DFT results

compound; space group; case; theory; result; experiment
monoclinic Ag2HgSnS3Se; Cm, no. 8; -; DFT-r2SCAN; "lattice constant a 14.59 Å; unit cell dimension b 16.33 Å; unit cell dimension c 8.292 Å"; -
triclinic Y6BiP2Te3; P-1, no. 2; point defect Zr_Y (next to 1 Bi, 2 P and 3 Te), 1 in 18; DFT-PBEsol; "lattice constant a 4.144 Å; unit cell dimension b 8.502 Å; unit cell dimension c 9.427 Å; average bond length at the dopant site (6 nearest neighbors) 2.944 Å; relative change in volume per atom -0.824 %"; -
monoclinic La2PbI2 (lanthanum lead iodide); C2/m, no. 12; -; HSE06+D3; "lattice constant a 8.032 Å; unit cell dimension b 4.653 Å; unit cell dimension c 11.29 Å; ρ 5.982 g/cm3; mean nearest-neighbour (NN) spacing 3.261 Å; average distance from Pb to its 6 nearest neighbors 3.230 Å"; -
tetragonal ordered In0.75Ga0.25N; P-4m2, no. 115; point defect B_Ga, 1 in 8; DFT-r2SCAN; "lattice constant a 3.409 Å; unit cell dimension c 9.780 Å; average bond length at the dopant site (4 nearest neighbors) 1.682 Å; relative change in volume per atom -1.691 %"; -
chalcopyrite AgGaSe2; -; point defect Re_Ag, 12.5% Re; DFT-r2SCAN; "lattice constant a 5.997 Å; unit cell dimension c 11.07 Å; average bond length at the dopant site (4 nearest neighbors) 2.393 Å; relative change in volume per atom 0.039 %"; -
orthorhombic Ba-Pd-Zn compound BaPdZn2; Cmcm, no. 63; -; DFT-r2SCAN; "lattice constant a 4.210 Å; unit cell dimension b 11.57 Å; unit cell dimension c 7.690 Å; ρ 6.641 g/cm3; mean nearest-neighbour (NN) spacing 2.716 Å; minimum interatomic distance 2.593 Å"; -
cinnabar-type HgSe; P3221, no. 154; point defect Ni_Hg, 1 in 12; r2SCAN+rVV10; "lattice constant a 4.183 Å; unit cell dimension c 9.800 Å; average bond length at the dopant site (2 nearest neighbors) 2.349 Å; relative change in volume per atom -4.160 %"; -
orthorhombic La7Pt2Te2 (lanthanum platinum telluride); Imm2, no. 44; point defect Zr_La (3-fold site), 1 in 21; DFT-r2SCAN; "lattice constant a 4.126 Å; unit cell dimension b 16.84 Å; unit cell dimension c 10.04 Å; average bond length at the dopant site (3 nearest neighbors) 3.148 Å; relative change in volume per atom -1.210 %"; -
hexagonal In-Ga-Bi compound InGa4Bi; P6/mmm, no. 191; -; DFT-PBEsol; "lattice constant a 4.785 Å; unit cell dimension c 6.628 Å; ρ 7.617 g/cm3; mean nearest-neighbour (NN) spacing 2.916 Å; minimum interatomic distance 2.762 Å"; -
pyrite-type PbO2; -; -; DFT-PBEsol; "lattice constant a 5.376 Å; ρ 10.23 g/cm3; mean nearest-neighbour (NN) spacing 2.195 Å; minimum interatomic distance 2.195 Å"; PbO2 (tetragonal, P42/mnm): density = 9375 kg/m³ (293 K)
tetragonal CaCuO2 (calcium copper oxide); P4/mmm, no. 123; point defect N_O, 1 in 16; DFT-r2SCAN; "lattice constant a 3.828 Å; unit cell dimension c 3.184 Å; average bond length at the dopant site (2 nearest neighbors) 1.867 Å; relative change in volume per atom 0.339 %"; -
CaZnSi; P63/mmc; Ni substituting for Zn, 1 in 8; DFT-r2SCAN; "lattice constant a 4.142 Å; unit cell dimension c 8.462 Å; average bond length at the dopant site (3 nearest neighbors) 2.287 Å; relative change in volume per atom -0.470 %"; -